compound & space group & system & method & remark & result \\
\hline
zirconium vanadium antimonide Zr6VSb2 & P31m & In-on-Sb substitution, 1 in every 6 substituted & DFT-HSE06 & - & D(E) averaged from about 0.4 eV below to about 0.4 eV above EF 0.633 states/eV per atom \\
calcium nickel oxide CaNiO3 & I4/mcm & (1 0 0) facet, d_slab = 7.6 Å & vdW-DF2 & - & D(E) averaged from about 0.2 eV below to about 0.2 eV above EF 0.721 states/eV per atom; spin polarisation near the Fermi level -40.88 %; maximum site-projected spin moment 0.353 Bohr magnetons \\
NbMo3 intermetallic & P4/mmm & Ti-on-Nb substitution, 1 in every 8 substituted & DFT-HSE06 & - & D(E) averaged from about 0.4 eV below to about 0.4 eV above EF 0.429 states/eV per atom \\
Nb2AsP & Imm2 & (010) surface, 5.1 Å film & rMS-RPBEl & - & D(E) averaged from about 0.2 eV below to about 0.2 eV above EF 0.905 states/eV per atom \\
In3Ga2AsSb4(0 1 0) surface & Cm & d_slab = 4.4 Å & DFT-PBEsol & - & calculated minimum direct energy gap 1.265 eV \\
cesium magnesium chloride Cs2MgCl4 & I4/mmm & (1 0 0) facet, d_slab = 5.1 Å & DFT (LDA) & - & calculated electronic band gap 4.84 eV \\
Sr3Ca5 & Cmmm & - & DFT-HSE06 & - & D(E) averaged from about 0.4 eV below to about 0.4 eV above EF 0.928 states/eV per atom; polycrystalline shear modulus in the Voigt-Reuss-Hill approximation 8.44 GPa; E_VRH 21.22 GPa; polycrystalline Poisson's ratio ν (Hill average) 0.257 \\
CoNiCu & P4/nmm & (100) surface, 4.9 Å film & PET-OMat-S (machine-learned potential) & - & surface formation energy 2.21 J/m2 \\
CrRu5 intermetallic & Amm2 & - & v2-sregTM & - & D(E) averaged from about 0.4 eV below to about 0.4 eV above EF 0.959 states/eV per atom \\
Ge7C & P-43m & neutral Ge vacancy (next to 1 C), supercell of 32 atoms & DFT-r2SCAN & - & D(E) averaged from about 0.4 eV below to about 0.4 eV above EF 0.229 states/eV per atom \\
Ag4CuAuV2Te8 & I-4m2 & - & DFT-PBEsol & - & ΔEf -0.13 eV per atom \\
SnGe6Se3Te4 & Cm & In substituting for Sn, 1 in 4 & DFT (LDA) & - & calculated E_gap (HOMO-LUMO) 0.000 eV \\
Mg4Au2In intermetallic & R-3m & neutral Mg vacancy (10-fold site), relative to the pure elements, supercell of 28 atoms & DFT (LDA) & doubtful: it includes the strain energy of another functional's geometry & defect formation energy 1.08 eV \\
SnSb2Te4 & R-3m & vanadium-on-Sb substitution, 1 in every 8 substituted & HSEsol & doubtful & net μ_spin per cell 2.003 Bohr magnetons \\
InHBr & C2/m & - & DFT-r2SCAN & - & ΔEf -0.53 eV per atom \\
cesium potassium palladium hydride CsKPdH2 & I4mm & neutral H vacancy (5-fold site), supercell of 25 atoms & r²SCAN50 & - & calculated largest energy gap near the Fermi level 2.842 eV; calculated E_gap (HOMO-LUMO) 2.842 eV; net μ_spin per cell 1 Bohr magnetons; maximum site-projected spin moment 0.183 Bohr magnetons \\